Calculated properties

Task: estimate the r2SCAN+rVV10 result for a surface Al atom (bonded to 3 N, and to C of the adsorbate; level with the adsorbate-free surface's top heavy atom) beside intact adsorbed CF2 on bare AlN (10-10) substrate (areal coverage of 1.08 per square nanometer) (remark: at best metastable, as a reacted form is lower).
Answer: length of the shortest aluminum–nitrogen bond 1.82 Å, largest bonded Al–N distance 1.91 Å and aluminum–carbon bond distance to the adsorbate 2.14 Å

Q: What does HSE06+D3(BJ) give for interstitial hydrogen close to the interface of a-HfO2 on 1L WSe2 (site 0.4 Å deep in the WSe2 monolayer from interface 2, bound to 1 O (charge +1) or to 2 Hf (charge -1)) (remark: one site in one model; this method missed its lab check)?
A: The isotropic HFCC (183W) of the atom with the largest spin population, charge state 0 is 36.1 MHz.

Q: What does r2SCAN ΔSCF give for an In atom (with a share of the trapped electrons; neighbours O at 2.08, 2.22 and 2.26 Å; nearest metal In at 2.93 Å; 3.18 Å from the defect) at interstitial H (charge -1; as a hydroxyl; nearest metals In at 2.4 Å, In at 2.6 Å, In at 2.6 Å, In at 2.9 Å and In at 2.9 Å) in In2O3 (amorphous) (remark: not checked against measurements; a learned potential made the glass; it may ionize in a larger cell; metals trap two of the electrons, and in HSE06 such forms are almost never as stable as charge +1; includes a lasting rearrangement of the glass; without the cell's charged background, about 0.2 eV higher per unit of positive charge)?
A: The ΔBE(In 3d) relative to the In mean in the defect-free film is -0.29 eV.

Q: What does r2SCAN-D4/SMD//B3LYP-D4 give for HF attack, with H3O⁺, on the Si-Si bond of Si(OH)2-Si in water, at an edge site of a ten-atom Si cluster capped with H that models a Si(100) surface (3 additional explicit water molecules, 1 M preassociated etchant, associative pathway) (remark: this method missed its lab check)?
A: The relative Gibbs energy of the pre-reactive complex (25 °C, separated reactants as zero) is 23.5 kJ mol⁻¹, the first transition-state Gibbs energy referenced to infinitely separated reactants (silicon–fluorine bond formation and 2 hydrogen transfers, 25 °C) is 71.1 kJ mol⁻¹, the Gibbs free energy of the intermediate (adduct) relative to the separated reactants at 25 °C is 60.0 kJ mol⁻¹, the TS2 free energy relative to the sum of the isolated reactants (Si-Si breaking, transfer of 3 H, T = 25 °C) is 82.9 kJ mol⁻¹ and the ΔGPC relative to isolated reactants (T = 25 °C) is -76.2 kJ mol⁻¹.

Task: estimate the rev-vdW-DF2 result for CC(O)CO* dissociation into CCO* and CO* on Ir(100) (remark: this method missed its lab check).
Answer: intrinsic activation energy of the surface step, from the adsorbed reactant 0.15 eV

Task: estimate the r2SCAN+rVV10 result for a free-standing (111) film of 6 cation layers cut from monoclinic (P21/c) Hf0.5Zr0.5O2 (Hf and Zr in alternate planes, bare, doped with 2 Y for Hf and 1 O vacancy per 49 Å² cell, dopants in the outermost cation layer) (remark: not checked against measurements).
Answer: layer-resolved mean bond-vector change on doping, cation layer 1 from the dopant side 0.41 Å, layer-resolved mean bond-vector change on doping, cation layer 2 from the dopant side 0.18 Å, layer-resolved mean bond-vector change on doping, cation layer 3 from the dopant side 0.04 Å, layer-resolved mean bond-vector change on doping, cation layer 4 from the dopant side 0.01 Å, layer-resolved mean bond-vector change on doping, cation layer 5 from the dopant side 0.00 Å and layer-resolved mean bond-vector change on doping, cation layer 6 from the dopant side 0.00 Å

Task: estimate the DD-r2SCAN result for a V_O-Sn_Ga pair in β-Ga2O3 in C2/m, monoclinic (mean bond lengths 1.84 Å to the 4 O neighbours of the Ga site and 1.91 Å to the 3 Ga neighbours of the O site, net magnetization 1 μB at charge +2 and 0 μB at charge +1, metastable configuration of charge +2) (remark: one charge is never the lowest (negative U); the pair isn't bound at some charges; the host also self-traps holes; such values missed their lab check).
Answer: Eem^vert (h⁺ capture, initial q = +1) 0.84 eV and vertical optical ionization energy, hole to the valence band, initial charge state +2 2.99 eV

Task: estimate the LC-ωPBE-D3(BJ)/SMD//B3LYP-D4 with no outer waters and a literature proton hydration energy result for the acid-base equilibrium Hg(C5H7O2)(H2O)3⁺ = Hg(C5H7O2)(OH)⁰ + 2 H2O + H⁺ in aqueous medium (ligand, in any protonation state: acetylacetonate) (remark: the same calculation in ωB97M-V/SMD missed its lab check; the method's mean absolute error on like measurements is 4.1 log units).
Answer: acidity constant pK_a at 25 °C -1.7

Task: estimate the r2SCAN ΔSCF on r2SCAN+rVV10 geometries result for an N atom (bonded to 3 C, and to Co of the surface) of intact adsorbed NEt3 on adsorbate-free Co(0001) (areal coverage of 1.19 per square nanometer) (remark: not checked against measurements; the hole is probably overscreened in this small cell).
Answer: core-level N 1s binding-energy shift (relative to N bonded to 3 C in gaseous NEt3, after adding the adsorbate-free surface's work function) 0.46 eV and final-state (screening) part of the N 1s shift (relative to N bonded to 3 C in gaseous NEt3, after adding the adsorbate-free surface's work function) -2.34 eV

Task: estimate the DFT (PBEsol) result for randomly distributed substitutional V on Ru sites in Ru in P63/mmc, hexagonal (N_defects/N_sites = 3.1/100).
Answer: typical V–V NN distance 3.71 Å, typical nearest-neighbor distance from V to Ru 2.60 Å and typical Ru–Ru NN distance 2.62 Å

Task: estimate the RPBE result for one Ti adatom at the triangular-microfaceted B step of the Os(0001) surface (remark: the same calculation in r2SCAN+rVV10 missed its lab check on barriers).
Answer: activation energy for adatom hopping on the upper terrace 0.397 eV, energy barrier for hops parallel to the step, at its lower edge 0.338 eV, barrier for adatom descent by rolling over the step edge, from the upper-edge site 0.760 eV, excess energy of the hop-down transition state over the terrace-hop transition state 0.556 eV, activation energy for step descent via the exchange mechanism, starting at the upper edge 1.270 eV and EES (exchange), descent saddle relative to terrace saddle 1.066 eV

Q: What does ωB97M-V//r2SCAN+rVV10 give for the ligand transfer F* + B(OCH3)3 → OCH3* + BF(OCH3)2, which hands OCH3 to a top Hf atom (originally bonded to 5 F and 3 O) on fluorinated monoclinic HfO2(-111), with 18.3 F per nm² (1.31 nm² cell) (remark: not checked against measurements; the starting site has a lower form; the surface is metastable, as it has a lower form)?
A: The adsorption energy of the unreacted molecule (negative = exothermic) is -1.03 eV and the reaction energy ΔE = E(separated products) − E(separated reactants), lowest-energy surface structure found is -0.37 eV.